Simulation summary

1. cubic TlNi8F24 (Pm-3): r2SCAN volume 11.9 Å^3/atom
2. tetragonal LaPaO4 (I4_1/amd): HSE06 volume 13.8 Å^3/atom